Computed values

The point defect In_Si in Ti₃SiC₂ in P6₃/mmc was studied in DFT-r2SCAN (remark: not checked against measurements), where its In impurity formation energy, referenced to bulk In and bulk Si equals 0.79 eV. an additional silicon atom in the amorphous TaC matrix (relaxed from the largest voids, mean over sites) was studied in PBEsol on r2SCAN geometries (remark: not checked against measurements; a learned potential made the glass; the glass settled further at some sites; an estimate, as the glass settled further at some sites), where its solution energy relative to bulk Si equals -0.30 eV. Within DFT-r2SCAN, the point defect Bᵢ in CoSi₂ in Fm3̄m (most stable site, B takes a site of Co and pushes that atom out, B next to 8 Si, host Co displaced off the lattice sites, B taken from B2H6 with release of H2) (remark: not checked against measurements; the lowest interstitial has a host atom off its site, which may take a high barrier to reach; in the undisturbed crystal it would dissolve less, bind to vacancies much more strongly and perhaps move faster) is found to have an E_sol (no ZPE) of 0.91 eV and a solution energy E_sol including zero-point energy of 0.54 eV. Within RPBE on r2SCAN geometries, the point defect Ca_Ti in TiC in Fm3̄m (remark: not checked against measurements) is found to have a Ca impurity formation energy, referenced to bulk Ca and bulk Ti of 5.50 eV. an additional lanthanum atom in the amorphous Na₂Si₂O₅ matrix (charge +3, Fermi level at mid-gap, mean over cells' lowest sites) was studied in HSE06 on r2SCAN geometries (remark: not checked against measurements; a learned potential made the glass), where its incorporation energy relative to an isolated La atom equals -8.92 eV. The V_N–O complex in NbN in P6̄m2 (O next to 6 Nb and 2 N, including the vacancy's formation, O taken from H2O with release of H2, removed N referred to the pure element) was studied in PBEsol on rescaled r2SCAN geometries (remark: not checked against measurements), where its E_sol (no ZPE) equals 1.57 eV and its ZPE-corrected solution energy (ZPE from r2SCAN) equals 1.35 eV. F trapped at a vacancy in Hf in P63/mmc (F next to 3 Hf, including the vacancy's formation, F taken from HF with release of H2) was studied in RPBE on rescaled r2SCAN geometries (remark: not checked against measurements), where its E_sol (no ZPE) equals 1.08 eV and its ZPE-corrected solution energy (ZPE from r2SCAN) equals 1.02 eV. Within optB86b-vdW on r2SCAN geometries, the point defect Hf_Si in Ti₅Si₃ in P6₃/mcm (remark: not checked against measurements) is found to have a Hf impurity formation energy, referenced to bulk Hf and bulk Si of 3.84 eV. The point defect Zn_Pd in Pd₂Si in P6̄2m (the lowest of the inequivalent sites) was studied in DFT-r2SCAN (remark: not checked against measurements), where its Zn impurity formation energy, referenced to bulk Zn and bulk Pd equals 0.80 eV. The point defect Ir_Al in NiAl in Pm3̄m was studied in DFT-r2SCAN (remark: not checked against measurements), where its Ir impurity formation energy, referenced to bulk Ir and bulk Al equals 1.52 eV. The point defect Inᵢ in TaN in P6̄m2 was studied in DFT-r2SCAN (remark: not checked against measurements; it pushes an atom of N off its site), where its solution energy of In relative to bulk In equals 15.55 eV. Within DFT-r2SCAN, an additional hafnium atom in the amorphous Ta₇₅Si₂₅ matrix (relaxed from the largest voids, mean over sites) (remark: not checked against measurements; a learned potential made the glass) is found to have a solution energy relative to bulk Hf of 1.70 eV. The point defect In_Hf in HfN in Fm3̄m (rich limits set by the pure elements or spontaneous vacancies, ignoring other compounds) was studied in PBEsol on r2SCAN geometries (remark: not checked against measurements), where its solution energy of In under Hf-rich conditions, relative to bulk In equals 5.00 eV and its solution energy of In under N-rich conditions, relative to bulk In equals 3.10 eV. an extra Pb atom in hydrogenated amorphous silicon nitride (SiN:H) with 20% H (charge +4, Fermi level at mid-gap, mean over cells' lowest sites) was studied in DFT-r2SCAN (remark: not checked against measurements; the glass is a bond-switching model; the guest binds to a flaw of the glass in some cells), where its solution energy relative to bulk Pb equals 7.44 eV and its incorporation energy relative to an isolated Pb atom equals 4.62 eV. an additional bismuth atom in the amorphous Ti₃₈B₂₅N₃₇ matrix (relaxed from the largest voids, mean over sites) was studied in PBEsol on r2SCAN geometries (remark: not checked against measurements; a learned potential made the glass), where its solution energy relative to bulk Bi equals 2.74 eV. The V_C–N complex in WC in P6̄m2 (N next to 6 W and 2 C, including the vacancy's formation, N taken from NH3 with release of H2, removed C referred to the pure element) was studied in r2SCAN+rVV10 on rescaled r2SCAN geometries (remark: not checked against measurements), where its E_sol (no ZPE) equals -0.31 eV and its ZPE-corrected solution energy (ZPE from r2SCAN) equals -0.72 eV. Within PBEsol on r2SCAN geometries, the point defect Ag_Ti in TiSi in Pnma (remark: not checked against measurements) is found to have an Ag impurity formation energy, referenced to bulk Ag and bulk Ti of 3.34 eV. Within r2SCAN+rVV10 on rescaled r2SCAN geometries, the V_Al–Br complex in CoAl in Pm3̄m (Br next to 8 Co and 6 Al, including the vacancy's formation, Br taken from HBr with release of H2, removed Al referred to the pure element) (remark: not checked against measurements; run without spin, though r2SCAN would give the crystal moments) is found to have an E_sol (no ZPE) of 6.50 eV and a ZPE-corrected solution energy (ZPE from r2SCAN) of 6.49 eV. Within r2SCAN+rVV10 on rescaled r2SCAN geometries, the V_Si–C complex in TiSi₂ in Cmcm (the lowest of the inequivalent Si sites, C next to 2 Si and 2 Ti, including the vacancy's formation, C taken from CH4 with release of H2, removed Si referred to the pure element) (remark: not checked against measurements) is found to have an E_sol (no ZPE) of 3.24 eV and a ZPE-corrected solution energy (ZPE from r2SCAN) of 2.65 eV. interstitial Cr in a-SiCN:H with 39 at.% H (charge 0, mean over cells' lowest sites) was studied in DD-PBE0 on r2SCAN geometries (remark: not checked against measurements; the glass is a bond-switching model), where its incorporation energy relative to an isolated Cr atom equals -1.44 eV. The point defect Mg_Ir in IrAl in Pm3̄m was studied in PBEsol on r2SCAN geometries (remark: not checked against measurements), where its Mg impurity formation energy, referenced to bulk Mg and bulk Ir equals 1.85 eV. Ag on Ru's site in Ru2Al3 in I4/mmm was studied in DFT-r2SCAN (remark: not checked against measurements), where its Ag impurity formation energy, referenced to bulk Ag and bulk Ru equals 1.60 eV. an additional iridium atom in the amorphous La₂Hf₂O₇ matrix (charge -1, Fermi level at mid-gap, mean over cells' lowest sites) was studied in DD-PBE0 on r2SCAN geometries (remark: not checked against measurements; a learned potential made the glass), where its incorporation energy relative to an isolated Ir atom equals -3.01 eV. Si on B's site in ZrB2 in P6/mmm was studied in optB86b-vdW on r2SCAN geometries (remark: not checked against measurements; may not be converged with the cell's size), where its Si impurity formation energy, referenced to bulk Si and bulk B equals 2.17 eV. Within optB86b-vdW on r2SCAN geometries, the point defect Fe_Ru in RuTi in Pm3̄m (rich limits set by the pure elements or spontaneous vacancies, ignoring other compounds) (remark: not checked against measurements) is found to have a solution energy of Fe under Ru-rich conditions, relative to bulk Fe of 0.70 eV and a solution energy of Fe under Ti-rich conditions, relative to bulk Fe of -0.82 eV. Within HSE06 on r2SCAN geometries, an interstitial Ni atom in organosilicate glass (SiCOH) with a single methyl group per Si (charge 0, mean over cells' lowest sites) (remark: not checked against measurements; the glass is a bond-switching model) is found to have an incorporation energy relative to an isolated Ni atom of -0.88 eV. The point defect Li_Nb in Nb₄N₃ in I4/mmm (the lowest of the inequivalent sites) was studied in optB86b-vdW on r2SCAN geometries (remark: not checked against measurements), where its Li impurity formation energy, referenced to bulk Li and bulk Nb equals 0.27 eV. One H2O molecule in GeSe₂ glass (at one cell's lowest site, centred 2.98 Å from the nearest atom of the undisturbed glass, closest contact H to Se 2.59 Å) was studied in rev-vdW-DF2 on r2SCAN+rVV10 geometries (remark: not checked against measurements; a learned potential made the glass), where its insertion energy (from the gas phase, negative when bound) equals -0.48 eV. an additional iridium atom in the amorphous Sc₂O₃ matrix (charge +2, Fermi level at mid-gap, mean over cells' lowest sites) was studied in r2SCAN+rVV10 on r2SCAN geometries (remark: not checked against measurements; a learned potential made the glass), where its solution energy relative to bulk Ir equals 3.03 eV and its incorporation energy relative to an isolated Ir atom equals -4.55 eV. Sn interstitial in a-SiBCN with 8% H (charge +4, Fermi level at mid-gap, mean over cells' lowest sites) was studied in HSE06 on r2SCAN geometries (remark: not checked against measurements; the glass is a bond-switching model; the guest binds to a flaw of the glass in some cells; the glass settled further in some cells), where its incorporation energy relative to an isolated Sn atom equals 1.56 eV. Within PBE0-D3(BJ) on r2SCAN+rVV10 geometries, one Ne atom in amorphous ZrSiO4 (at one cell's lowest site, centred 2.52 Å from the nearest atom of the undisturbed glass, closest contact Ne to O 2.59 Å) (remark: not checked against measurements; a learned potential made the glass) is found to have an insertion energy (from the gas phase, negative when bound) of 0.10 eV. The point defect Coᵢ in NiSi₂ in Fm3̄m was studied in DFT-r2SCAN (remark: not checked against measurements; it pushes an atom of Ni off its site), where its solution energy of Co relative to bulk Co equals 0.35 eV.